DFT results

| crystal | case | functional | remark | result |
|---|---|---|---|---|
| bare, unpassivated (001) surface of the monoclinic polymorph of HfO$_{2}$ | N atom (in C6H16NSi; bonded to 2 C and Si) of reacted SiH3(NiPr2) (split into C6H16NSi (on Hf and O) and H (on Hf)), adsorbed at an areal density of 0.95/nm² | PBEsol ΔSCF on r²SCAN+rVV10 geometries | its lab check passed, but had no case like this; the surface is metastable, as it has a lower form; other products may be lower | N 1s binding energy (referenced to the vacuum level of the adsorbate-free surface, calibrated to one measured line) 403.93 eV |
| (0001)-oriented α-Al$_{2}$O$_{3}$ with its surface hydroxylated to 15.3 bridging OH per nm² | C atom (in a molecule with no bond to the surface; bonded to 2 H and 2 C; one of 2 alike) of intact adsorbed trimethyl(pyrrolidino)silane, adsorbed at an areal density of 0.73/nm² | HSE06 ΔSCF on r²SCAN+rVV10 geometries | not checked against measurements | core-level C 1s binding-energy shift (relative to C bonded to 2 H and 2 C in gaseous SiMe3(NC4H8)) -0.90 eV |
| ZrO$_{2}$:Y,H (antipolar Pbca, Y = 3.12% of cations, H = 1.56% of anions) | relaxed lattice parameters and positions (zero stress), one Zr$_{31}$YO$_{63}$H SQS, no configurational averaging | r²SCAN+rVV10 | - | average Bader charge of Y 2.22 e; average Bader charge of Zr 2.69 e; average Bader charge of O -1.35 e; average Bader charge of H -0.66 e |
| clean Ta(110) | surface Ta atom (bonded to 10 Ta, and to Cl of the adsorbate; level with the adsorbate-free surface's top heavy atom; one of 4 alike) beside the adsorbed product of the step BCl3 → BCl2* + Cl*, adsorbed at an areal density of 0.81/nm² | r²SCAN ΔSCF on r²SCAN+rVV10 geometries | its lab check passed, but had no case like this; the product may have lower forms | BE(Ta 4f7/2) relative to the Fermi edge with single-line experimental calibration 22.03 eV; binding energy offset of the tantalum 4f7/2 photoemission peak from the substrate's own peak 0.46 eV; initial-state component of the Ta 4f7/2 binding energy shift with respect to the substrate line 0.56 eV; final-state contribution to the Ta 4f7/2 core-level shift relative to the substrate peak -0.10 eV |
| oxygen vacancy with 2 incorporated hydrogen atoms near the interface of amorphous HfO$_{2}$ on amorphous SiO$_{2}$ | z = 1.2 Å into amorphous HfO$_{2}$, with z = 0 at interface 1 | HSE | one site in one model; a nearby site is lower; a lower state of another sort isn't counted; a lower structure may be missing; not checked against measurements | total binding energy with respect to 2 isolated H atoms (positive = stable), with the charge state held at +2 4.89 eV |
| amorphous indium zinc oxide with an atomic In:Zn ratio of 1:3 | O atom (bonded to 4 Zn; 3.17 Å from the defect) at interstitial H (charge -1; as H on metal; nearest metals Zn at 1.7 Å, Zn at 1.8 Å, Zn at 2.4 Å, Zn at 3.0 Å and Zn at 3.3 Å) | r²SCAN | not checked against measurements; a learned potential made the glass; it may ionize in a larger cell; usually not the lowest form at this charge; without the cell's charged background, about 0.2 eV higher per unit of positive charge; with the core hole its sign may differ | initial-state O 1s core-level binding energy shift relative to the O average in the defect-free film -0.15 eV; initial-state ΔBE(O 1s) vs. the same atom without the defect 0.10 eV |
| amorphous gallium zinc oxide with an atomic Ga:Zn ratio of 1:2 | Ga atom (bonded to 4 O; 3.42 Å from the defect) at an O vacancy holding one H (charge +1; as H on metal; the missing O was bonded to 4 Zn; nearest metals Zn at 1.7 Å, Zn at 1.9 Å, Zn at 2.1 Å, Zn at 2.4 Å and Zn at 3.4 Å) | HSE06 on r²SCAN geometries | such values missed their lab check; a learned potential made the glass; the sign means little, as η is near 1 | ⁷¹Ga quadrupolar coupling constant C_Q 12.2 MHz |
| a-In-Ge-O (In:Ge = 5:1) containing an H_i defect | 155-atom cell, configuration 3 | DD-PBE0 + transition-state theory with r²SCAN prefactors | a learned potential made the glass; the activation energy is too high, to judge by measurements on In-Ga-Zn oxides | common logarithm of the defect's diffusion coefficient in cm² s⁻¹, charge state +1, 100 °C -17.5; common logarithm of the defect's diffusion coefficient in cm² s⁻¹, charge state +1, 200 °C -14.0; common logarithm of the defect's diffusion coefficient in cm² s⁻¹, charge state +1, 300 °C -11.8; common logarithm of the defect's diffusion coefficient in cm² s⁻¹, charge state +1, 400 °C -10.2 |
| O-site F dopant in a-Ga$_{2}$O$_{3}$ | mean over 8 sites with 2 Ga around the defect's anion | HSE | a learned potential made the glass; not checked against measurements; a lower hop is often missed; one hop doesn't show how mobile it is | minimum single-hop activation energy for F migration, q = +1 1.61 eV |
| vitreous GeSe$_{2}$ | one CH4 molecule | rev-vdW-DF2 on r²SCAN+rVV10 geometries | not checked against measurements; a learned potential made the glass; in some cells counted from a lower form of the glass | binding energy at the deepest site in the host (free gas as zero, negative if bound, median across 5 cells) -0.24 eV |
| H atom transfer from adsorbed CH$_{2}$CHCCH to the Al-terminated Ni$_{2}$Al$_{3}$(10-11) surface, leaving CH$_{2}$CHCC* | - | RPBE//rev-vdW-DF2 | - | E$_{TS}$ − E$_{IS}$, with the adsorbed reactant as initial state 1.63 eV; E$_{TS}$ relative to the gas-phase reactant -1.03 eV |
| amorphous In-Ga-Zn-O (In:Ga:Zn = 1:2:1) | In atom (neighbours O at 2.05, 2.07, 2.07 and 2.14 Å; nearest metal Zn at 3.00 Å; 3.61 Å from the defect) at an O vacancy holding one H (charge 0; as H on metal; the missing O was bonded to 1 In and 2 Ga; nearest metals Ga at 1.8 Å, Ga at 2.3 Å, Ga at 3.1 Å, In at 3.4 Å and Ga at 3.5 Å) | r²SCAN | not checked against measurements; a learned potential made the glass; this method's Ga and In couplings were 30 to 70% too small in two measured radicals; the isotropic part lacks core polarization; this form is never the stable one in HSE06 | ¹¹⁵In isotropic hyperfine coupling constant 37.9 MHz; principal value of A(¹¹⁵In) with the smallest magnitude 37.3 MHz; ¹¹⁵In A-tensor principal value (middle by absolute value) 37.6 MHz; ¹¹⁵In A-tensor principal value (largest by absolute value) 38.9 MHz |